AFQMC on the volume (against r2SCAN) run on cubic CsGeI3 (Pm-3m) finished: correction by AFQMC to the volume = -2.3 %
AFQMC on the volume (against r2SCAN) run on monoclinic FLuO finished: correction by AFQMC to the volume = 3.0 %
AFQMC on the volume (against r2SCAN) run on Zn2As2O7 (C2/m) finished: correction by AFQMC to the volume = 0.1 %
AFQMC on the volume (against r2SCAN) run on BeN₂W (Pnnm) finished: correction by AFQMC to the volume = -0.3 %
AFQMC on the volume (against r2SCAN+rVV10) run on NaCl-type CsH finished: correction by AFQMC to the volume = 0.8 %
AFQMC on the volume (against r2SCAN) run on Ba3CaO4 (Amm2) finished: correction by AFQMC to the volume = -0.3 %